Computed values

r2SCAN run on HgGaAlGeAs4(103) (space group I-4) finished: surface energy per unit area = 0.67 J/m2
r2SCAN run on LiGa2 (space group P6222) finished: spectral bandwidth of optical hyperbolicity = 0.00 eV, chroma in the L*a*b* color space = 2, CIELAB lightness = 90, a* (redness/greenness) = -1, CIELAB yellow-blue coordinate b* = -1, lowest plasma energy E_p over electric-field directions = 5.28 eV